DFT results

* VCrGaC [P-3m1]: r2SCAN meta-GGA density 6.751 g/cm³, mean distance to the nearest neighbour 2.144 Å
* Ba2GaO3Br [P4/nmm]: revPBE0 calculated band gap 4.10 eV
* In3P2Sb [No. 157]: DFT (PBEsol) formation energy -0.12 eV/atom
* WMo2S2Se4 [Cm], -1.2% biaxial strain in the (001) plane: rev-vdW-DF2 energy relative to the unstrained cell 2.363 meV/atom, mean in-plane stress, positive in tension -1.509 GPa
* AgBGeS4 [No. 82]: r2SCAN meta-GGA elastic Debye temperature 305.0 K
* TiSn3S8 [No. 156]: rev-vdW-DF2 hole mass (harmonic mean over directions) 1.303 m_e
* La2SbO2 [No. 139]: BEEF-vdW volume 23.5 Å³/atom
* Co2B3 [No. 194]: HSE03 volume 7.8 Å³/atom
* Sn3ZrS3Se5 [No. 8]: MACE-MPA-0+D3(BJ) (machine-learned potential) bulk modulus 29 GPa
* TiWAl6 [No. 12]: EAM (force field) (remark: doubtful: it relaxed to a cell whose proportions differ from the given one's by over 8%) bulk modulus 81 GPa
* Mn5C3 [No. 140]: DFT (PBEsol) (remark: without LO-TO splitting) highest zone-center phonon 769 cm-1
* MgZn5S6 [No. 21], -3% strain applied along the [001] axis: HSE06 hybrid DFT calculated smallest direct gap 3.474 eV, hole mass (harmonic mean over directions) 0.475 m_e, median energy of the optical transitions 7.632 eV